First-principles data

| crystal | space group | case | functional | remark | result |
|---|---|---|---|---|---|
| Bi3InO | #221 | - | PBEsol+SOC | - | DOS within ~0.2 eV of E_F 0.380 states/eV per atom |
| Sr4SbCl5 | #71 | in the unit cell of Ba4SbCl5 | PBEsol | - | calculated min. direct gap 1.539 eV |
| BaCu2O2 | #141 | - | PBEsol | without LO-TO splitting | ω_max(Γ) 609 1/cm |
| Zr3Ru | #71 | - | optB88-vdW | - | V/N 20.2 Å³ per atom |